DFT results

When a Zn atom (bonded to 3 O and 1 H; to 3 O without the defect; 1.89 Å from the defect) at an O vacancy holding two H (charge 0; as two H on metals; the missing O was bonded to 2 In and 1 Ga; nearest metals Ga at 1.8 Å, In at 2.3 Å, Zn at 2.8 Å, In at 2.9 Å and Zn at 3.5 Å) in amorphous InGaZnO4 quenched at 270 K/ps is calculated with r²SCAN (remark: such values missed their lab check; a learned potential made the glass; includes a lasting rearrangement of the glass), the quadrupole coupling C_Q of ⁶⁷Zn is 43.6 MHz and the field-gradient asymmetry η is 0.53.